According to DFT-PBEsol, aluminum arsenide (F-43m, no. 216) (under uniaxial strain perpendicular to (100), in-plane lattice parameters fixed) (remark: not checked against measurements) has an ideal strength in uniaxial strain (first peak of the true stress) of 22.1 GPa and an engineering tensile strain at the peak stress of 36 %. At the DFT-r2SCAN level, scandium trialuminide (Pm-3m, no. 221) (L1_2 structure, uniaxial strain normal to (110), lateral lattice fixed) (remark: not checked against measurements; in r2SCAN an instability sets in before the peak) shows an ideal strength in uniaxial strain (first peak of the true stress) of 16.0 GPa, an engineering tensile strain at the peak stress of 36 % and a ratio of the ideal strength to the longitudinal modulus of 0.076. According to DFT-r2SCAN, niobium nitride (Fm-3m, no. 225) (under uniaxial strain perpendicular to (100), in-plane lattice parameters fixed) (remark: not checked against measurements; in r2SCAN the structure is unstable, or nearly so, even before it's strained; earlier instabilities weren't tested) has an ideal strength in uniaxial strain (first peak of the true stress) of 35.2 GPa, an engineering tensile strain at the peak stress of 15 % and a ratio of the ideal strength to the longitudinal modulus of 0.051.